## Cl atom loss from gaseous TaCl₅(NH₃) to form TaCl₄(NH₃)
ωB97M-V//ωB97X-D3(BJ) results
remark: not checked against measurements
dissociation energy at 0 K: 3.64 eV

## α-AlF₃(011̄2), 5c site, reaction Al* + F* + NH3(g) → Al(NH2)* + HF(g) at a top Al atom (originally bonded to 5 F), simulation cell with a 1.92 nm² cross-section parallel to the surface
rev-vdW-DF2//r²SCAN+rVV10 results
remark: not checked against measurements
reaction energy of the ligand's uptake: 0.42 eV

## CHCC* → CCC* + H* on the Al-terminated Al₃Ta(110) surface
optB88-vdW//rev-vdW-DF2 results
remark: not checked against measurements
ΔE_rxn (species adsorbed separately): 0.36 eV

## a-InGaZnO (In:Ga:Zn = 2:1:1), O atom (bonded to 4 In; 2.78 Å from the defect) at interstitial H (charge +1; as a hydroxyl; nearest metals Zn at 2.5 Å, In at 2.7 Å, In at 2.8 Å, In at 3.2 Å and In at 3.2 Å)
LAK on r²SCAN geometries results
remark: such values missed their lab check; a learned potential made the glass
¹⁷O quadrupolar coupling constant C_Q: -2.10 MHz

## monoclinic hafnium(IV) oxide (No. 14), sulfur dopant on an oxygen site (S_O), O site (3 × Hf, 2.04–2.14 Å), q = 0
r2SCAN results
avg. Bader charge (2 Hf sites, 2.4 Å from defect center): 2.54 e
Q_Hf (Bader, single atom at r = 2.5 Å from the defect centre): 2.58 e
Bader charge of one O atom 2.7 Å from the defect center (lower value of the 2 types at that distance): -1.35 e
Bader charge of one O atom 2.7 Å from the defect center (higher value of the 2 types at that distance): -1.29 e
Bader charge of one O atom 2.8 Å from the defect center (lower value of the 2 types at that distance): -1.35 e
Bader charge of one O atom 2.8 Å from the defect center (higher value of the 2 types at that distance): -1.29 e

## (101) surface of α-cristobalite SiO₂ with a single-silanol density of 4.9 nm⁻², C atom (in C6H17HfN2; bonded to 3 H and C; one of 2 alike) of the adsorbed product of the step O-Hf(NEtMe)3* + H2 → O-HfH(NEtMe)2* + HNEtMe (earlier: Hf(NEtMe)4 binds at O-H and loses NEtMe as HNEtMe), adsorbate coverage of 0.61 per nm²
r²SCAN ΔSCF on r²SCAN+rVV10 geometries results
remark: not checked against measurements; the product may have lower forms
C 1s XPS chemical shift with respect to C bonded to 3 H and one C in gaseous tetrakis(ethylmethylamido)hafnium: -0.36 eV
initial-state part of the C 1s shift (relative to C bonded to 3 H and C in gaseous Hf(NEtMe)4): 0.23 eV
final-state (screening) part of the C 1s shift (relative to C bonded to 3 H and C in gaseous Hf(NEtMe)4): -0.59 eV

## beta-Ga2O3 (C2/m), interstitial N, net spin 1 μB at charge 0 and 0 μB at charge -1, in a metastable form at charge 0
HSE06 results
remark: such values missed their lab check
reorganization energy in charge state 0, from the optimized geometry of charge state -1: 1.41 eV
HR factor, q = 0, starting at the q = -1 geometry: 35
effective phonon energy ħΩ in charge state 0, along the 0/-1 configuration coordinate: 35 meV
reorganization energy in charge state -1, from the optimized geometry of charge state 0: 1.67 eV
HR factor, q = -1, starting at the q = 0 geometry: 35
effective phonon energy ħΩ in charge state -1, along the 0/-1 configuration coordinate: 43 meV

## non-crystalline Si₃N₄ with 4.3 surface NH₂ and 4.3 surface NH per square nanometer, reaction [C5H7O2]* + Mo(PhEt)2 → [C5H7O2]Mo(PhEt)* + PhEt (Mo(PhEt)2 = bis(ethylbenzene)molybdenum) at a full inhibitor layer of acetylacetone (enol) (bound by Hacac + NH2* → C5H7O2* + NH3; 3.4 per nm²), less one molecule per cell,, cell footprint 1.16 nm², gas pressure set to 10 Pa
transition-state theory on optB88-vdW//r²SCAN+rVV10 results
remark: not checked against measurements; crowded by its periodic images; from a constrained structure, not a true saddle; its edge-sharing tetrahedra may be unusually reactive; one patch of a glass that a learned potential made; the slab has a lower form; the top may be a constrained point on the way into the layer; with estimated vibrations
log10 of the net rate per site in s⁻¹ at 150 °C, for this reaction in the absence of competing ones: -5.3
log10 of the net rate per site in s⁻¹ at 250 °C, for this reaction in the absence of competing ones: -4.8
log10 of the net rate per site in s⁻¹ at 350 °C, for this reaction in the absence of competing ones: -4.5

## glassy Si₄O₅N₂, reaction Si-N + HF → Si-F + H-N of one molecule with one Si-N bond, at one 1.71 Å bond picked as typical, with the attacked Si bonded to 1 O and 3 N, and the leaving N to 3 Si at angles of 113° and 119° to the bond, in the product
r²SCAN+rVV10 results
remark: a learned potential made the glass; the attacked bond doesn't fully break
attacked-Si Bader charge: 3.18 e
leaving N Bader charge: -2.05 e
Bader charge on the F atom of the molecule: -0.87 e
transferred-H Bader charge: 0.49 e

## m-zirconium(IV) oxide, lithium dopant on a zirconium site (Li_Zr), total magnetic moment 0 μB for q = -1 and 1 μB for q = -2
HSE06 results
remark: one charge is never the lowest (negative U); one vibration describes it poorly; from an extrapolated curve; such barriers missed their lab check, and real ones can be far lower
classical electron trapping barrier from configuration-coordinate potential energy curves, defect charge -1 before capture: 0.09 eV
Marcus electron-capture barrier, q = -1: 0.01 eV

## clean TiN(100), reaction Ru(tmm)(CO)3 → Ru(tmm)(CO)2* + CO* (Ru(tmm)(CO)3 = tricarbonyl(trimethylenemethane)ruthenium) at a full inhibitor layer of ethanol (bound by EtOH → C2H5O* + ½ H2; 6.7 per nm²), less one molecule per cell,, cell footprint 1.78 nm²
r²SCAN+rVV10 results
Ru–C distance of the forming or breaking bond in the activated complex: 2.65 angstrom
Ru–Ti distance of the forming or breaking bond in the activated complex: 4.37 angstrom
C–Ti distance of the forming or breaking bond in the activated complex: 2.24 angstrom

## IGZO (No. 160), vanadium dopant on a gallium site, ordered host, 1×10²⁰ defects per cm³ in charge state +2, at 300 K, within the RTA, excluding free-carrier scattering
r²SCAN + T-matrix and Boltzmann transport results
remark: this method missed its lab check on dopants that give free carriers; the defect's scattering is probably a little low; the real, disordered material conducts heat much less well
frequency below which phonons carry 50% of the heat: 1.6 THz
mean free path below which phonons carry 50% of the heat: 220 nm

## wolfram (No. 229), W-site Fe impurity at the screw dislocation (b = 1/2⟨111⟩), slip vector 1/2⟨111⟩, line sense along ⟨111⟩, one defect per 8.2 Å of dislocation length
r²SCAN on PBEsol geometries results
remark: this method missed its lab check
E_b to the dislocation, positive if attractive: 0.50 eV

## adlayer of Cp on Si-terminated hexagonal MoSi2(10-11), 1.78 nm² of surface per periodic cell
rev-vdW-DF2 results
eΦ at an adsorbate coverage of 0.6 per nm²: 4.52 eV
Δq_Bader per adsorbate (mean, negative for electron gain) at 0.6 nm⁻²: -0.58 e
eΦ at an adsorbate coverage of 1.7 per nm²: 3.92 eV
Δq_Bader per adsorbate (mean, negative for electron gain) at 1.7 nm⁻²: -1.26 e

## nickel disilicide, {100}-microfaceted close-packed step (A step) on the (111) surface, fluorite structure, unreconstructed, terrace ending in a whole Si-Ni-Si layer, one layer high, from the vicinal (112) surface with terraces 8.8 Å wide, third lowest-energy edge termination in PBEsol at midway chemical potentials, whose least coordinated atom is Ni with 4 neighbours, with 1 fewer Si atom per period than the crystal and its terraces would have, mean over the Si atoms with 9 neighbours within 2.80 Å
PBEsol results
z − z_bulk (z along the outward normal of the vicinal surface): 0.01 angstrom
average bond length change relative to bulk: -0.7 %

## reaction SeOBr(g) + e⁻ → SeO⁺(g) + Br⁻(g) + e⁻
ωB97M-V//ωB97X-D3(BJ) results
remark: not checked against measurements
thermochemical onset at 0 K: 8.46 eV

## undercoordinated Ge site (one dangling bond, three bonds to Ge) occupied by N instead of Ge near the interface between a film of Al₂O₃ and its Ge(001) substrate, 0.5 Å deep in Ge, interface 2, bottom Ge(001)/Al₂O₃ interface
r2SCAN results
remark: one site in one model; shallow levels aren't counted
most stable charge state over the full Ge bandgap: 0.00 e

## hafnium(III) nitride (No. 225), silver diffusion via vacancies, Hf-site substitutional–vacancy pair, vacancy also on the Hf site
PBEsol on r²SCAN geometries results
remark: not checked against measurements
solute–vacancy binding energy (positive = attractive): 0.01 eV

## Al-terminated γ-TiAl(110) with one Ti atom replaced by Mg at a depth of 4.2 Å, planes indexed using the cell with four atoms
rev-vdW-DF2 results
remark: this method missed its lab check on pure metals
formation energy of substitutional Mg on the Ti site (referenced to the elemental solids): 0.83 eV

## gas-phase reaction e + NHBr → NH + Br⁺ + 2e
ωB97M-V//ωB97X-D3(BJ) results
remark: not checked against measurements
thermochemical onset at 0 K: 13.80 eV

## a-SiO₂ on monolayer MoS₂, S atom (bonded to 3 Mo at 2.39 Å; 1.5 Å into the monolayer MoS2 from the interface) in a stack
PBEsol ΔSCF on HSE06+D3(BJ) geometries results
remark: atoms' shifts narrowly missed their lab check; one small model of the interface
core-level S 2p binding-energy shift (relative to the mean line inside the monolayer MoS2): 0.00 eV
initial-state part of the S 2p shift (relative to the mean line inside the monolayer MoS2): 0.00 eV
final-state (screening) part of the S 2p shift (relative to the mean line inside the monolayer MoS2): 0.00 eV

## the reaction SiH2I* → SiH2* + I* on Mo(111)
harmonic transition-state theory on r²SCAN+rVV10//rev-vdW-DF2 results
remark: the same calculation in rev-vdW-DF2 missed its lab check on barriers; no saddle, as the path falls straight to the products; a reactant or product has no intact minimum
log10 k_b (s⁻¹ per site, unit coverages) at 300 °C: -0.8

## Nb-doped 2H-MoTe₂ (P63/mmc, 12.5% of Mo sites substituted, 1.6×10²¹ cm⁻³), layered bulk, neutral dopants in a periodic supercell, undoped r2SCAN+rVV10 lattice parameters, without SOC
TASK on r²SCAN+rVV10 geometries results
remark: not checked against measurements; the sampled k-points may miss some valleys
valence band maximum relative to the Fermi level in the undoped crystal with the same hole density and a uniform neutralising background: 0.234 eV

## a-InGaZnO (In:Ga:Zn = 5:1:3), In atom (bonded to 6 O; 3.17 Å from the defect) at interstitial H (charge -1; as a hydroxyl; nearest metals Zn at 2.6 Å, In at 2.6 Å, Zn at 3.0 Å, In at 3.0 Å and In at 3.2 Å)
LAK on r²SCAN geometries results
remark: such values missed their lab check, which had only other elements; a learned potential made the glass; it may ionize in a larger cell; metals trap two of the electrons, and in HSE06 such forms are almost never as stable as charge +1; includes a lasting rearrangement of the glass
¹¹⁵In quadrupole coupling C_Q (eQV_zz/h): 178 MHz